Computed values

Q: What does r2SCAN+U give for Fe5V4O15 [C2/c]?
A: The maximum local magnetic moment is 3.94 μ_B, the magnetisation μ$_{0M}$ is 0.00 T and the energy by which FM order is favored over the best competing order is -53 meV per magnetic atom.